Simulation summary

| Formula | Symmetry | Theory | Mean atomic volume [Å^3/atom] |
|---|---|---|---|
| Ca$_3$Ag$_2$ | P$\bar{3}$m1, trigonal | optPBE-vdW | 30.2 |